When Co4Ga in I4/m (spins ferromagnetic) is calculated with HSE, the calculated band gap is 0.00 eV. We ran DFT-LDA on chalcopyrite-type CuPN₂ and found that its calculated band gap is 1.85 eV. When Fe5Ir in Cmmm is calculated with vdW-DF, the calculated band gap is 0.00 eV. We ran HSE on MgTeMoO₆ in P2₁2₁2 (under biaxial strain of +1% in the (001) plane) and found that its calculated band gap is 4.22 eV. We ran HSE on Os₄IrCoSi₂ in P4̄m2 (constrained to the Mo₄IrCoSi₂ lattice) and found that its calculated band gap is 0.00 eV. We ran evGW0@r2SCAN on Sr₃ZnS₄ in P4/mmm and found that its calculated band gap is 2.77 eV. When C₁₈H₁₀S₄ in P1̄ is calculated with HSE06+D3, the calculated band gap is 1.70 eV. We ran HSE03 on TiSn₃S₆Se₂ in C2 (under biaxial strain of +1.6% in the (100) plane) and found that its calculated band gap is 0.83 eV.